According to DFT (r2SCAN), Sc3Hf2N4 (C2/m, no. 12) has a mean Bader charge (Sc) of 1.72 e, a mean Bader charge (Hf) of 1.36 e and a mean Bader charge (N) of -1.97 e. According to DFT (r2SCAN), Sc5HfCu6 (Cmmm) has a mean Bader charge (Sc) of 1.50 e, a mean Bader charge (Hf) of 1.34 e and a mean Bader charge (Cu) of -1.47 e. According to DFT (r2SCAN), Y10In3As3 (P-62m) has a mean Bader charge (Y) of 1.37 e, a mean Bader charge (In) of -2.35 e and a mean Bader charge (As) of -2.07 e. At the DFT (r2SCAN) level, Ba3Ru2Sn7 (Cmmm, no. 65) shows a mean Bader charge (Ba) of 1.19 e, a mean Bader charge (Ru) of -0.89 e and a mean Bader charge (Sn) of -0.26 e.